Calculated properties

[DFT (r2SCAN)] As1 Ca2 N1 Sr1 (P4/mmm, No. 123): atomic volume = 23.0 Å³ per atom